First-principles data

At the PBEsol level, In2AlN3 (Imm2) shows a volume of 13.6 Å³ per atom.

According to r2SCAN+D3(BJ), InGaS2 (No. 160) has a volume of 23.7 Å³ per atom.

According to r2SCAN, ZrGeSi2O8 (No. 5) has a volume of 16.3 Å³ per atom.

According to PBEsol, W2CoPt (No. 25) (at 8 GPa) has a volume of 13.7 Å³ per atom.